Compound; System; Functional; Remark; Quadrupole coupling C_Q of ⁷¹Ga [MHz]; Field-gradient asymmetry η
low-density a-InGaZnO₄ (ρ = 5.53 g/cm³); "Ga atom (with a share of the trapped electrons; neighbours O at 1.80 and 1.89 Å; nearest metal Ga at 2.46 Å; 3.21 Å from the defect) at interstitial H (charge -1; as a hydroxyl; nearest metals Zn at 2.4 Å, Ga at 2.5 Å, In at 2.5 Å, In at 2.8 Å and Ga at 3.2 Å)"; r2SCAN meta-GGA; "such values missed their lab check; a learned potential made the glass; metals trap two of the electrons, and in HSE06 such forms are almost never as stable as charge +1; includes a lasting rearrangement of the glass"; 58.6; 0.79